Simulation summary

ZrScPd16 (C2/m); SOGGA; formation energy -0.41 eV per atom
rhombohedral TiLu₂MgO₆ (R3̄); r²SCAN; formation energy -3.48 eV per atom
triclinic Ga₂Cd₂Ag₂TeSe₅ (P1); GGA-PBEsol; formation energy -0.41 eV per atom
cubic ZnNiPtHf (F4̄3m); r²SCAN; formation energy -0.68 eV per atom
tetragonal Ni₂PtCo (P4/mmm); HSE (remark: doubtful: the cell isn't fully relaxed); formation energy -0.35 eV per atom
orthorhombic Ag₂CsCl₃ (Cmcm); r²SCAN; formation energy -1.16 eV per atom
monoclinic MoZr₂O₆ (C2/m); r²SCAN; formation energy -3.14 eV per atom
monoclinic Bi₂EuCa₃Sb₄ (Cm); PET-OMat-S (machine-learned potential); formation energy -0.71 eV per atom
monoclinic ZnMgCdS₃ (Pm); vdW-DF3-opt1 (remark: doubtful: it includes the strain energy of another functional's geometry); formation energy -1.04 eV per atom
CoMgIn3 (Pm-3m); PET-OMat-S (machine-learned potential); formation energy 0.08 eV per atom
Ca3Ga2O6 (I4/mmm); SevenNet-0 (machine-learned potential); formation energy -2.46 eV per atom
triclinic MoNb₂TaAs₄ (P1); DFT-LDA (remark: doubtful: it includes the strain energy of another functional's geometry); formation energy -0.59 eV per atom
MnAu6CdAg (Cm); SOGGA (remark: doubtful: it includes the strain energy of another functional's geometry); formation energy -0.09 eV per atom
PtAg (R-3m); r²SCAN+SOC (remark: doubtful: it includes the strain energy of another functional's geometry); formation energy -0.01 eV per atom
Ca2Ti2S5O (Fmm2); MACE-MPA-0 (machine-learned potential); formation energy -1.78 eV per atom
orthorhombic NbHf₂TiO₈ (Cmmm); GGA-PBEsol; formation energy -3.14 eV per atom
TaNbC2 (R3m); N12 (remark: doubtful: it includes the strain energy of another functional's geometry); formation energy -0.58 eV per atom
Zr12PdIn3 (P4/mmm); PET-OMat-S (machine-learned potential); formation energy -0.23 eV per atom
tetragonal AgPdZr₄ (P4/mmm); SevenNet-l3i5 (machine-learned potential); formation energy -0.30 eV per atom
Ta2Nb2Ru (I4/mmm); DFT-LDA (remark: doubtful: it includes the strain energy of another functional's geometry); formation energy -0.19 eV per atom
orthorhombic Co₅Rh₂Ir (C222₁); r²SCAN; formation energy 0.00 eV per atom
tetragonal Co₂SrN₂ (I4/mcm); HSE; formation energy 0.00 eV per atom
CuAlSeS (P-4); DFT-LDA (remark: doubtful: it includes the strain energy of another functional's geometry); formation energy -0.76 eV per atom
Ti4GaGeN2 (P-6m2); r²SCAN; formation energy -1.32 eV per atom